Calculations on Cs1 Pd1 S2 Tl1 (Cm) with HSE06 yield a volume of 28.4 Å³ per atom.
With r²SCANh, we obtain for Al2 N4 Sn1 Zn1 (Pm) a volume of 11.8 Å³ per atom.
Calculations on Al2 As4 B1 Ga1 (Pmm2) with r²SCAN+rVV10 yield a volume of 20.3 Å³ per atom.
With rVV10, we obtain for H1 In1 S1 (P-1) a volume of 22.6 Å³ per atom.
With mBEEF, we obtain for As2 Na1 O7 Y1 (C2) a volume of 14.6 Å³ per atom.
Calculations on Cl3 K2 Tl1 (Immm) (+1.5% biaxial strain in the (100) plane) with r2SCAN yield a volume of 32.4 Å³ per atom.
Calculations on CdInAsS (R3m) with LDA yield a volume of 26.0 Å³ per atom.
Calculations on ScBiV2O8 (I-4m2) with LDA yield a volume of 12.4 Å³ per atom.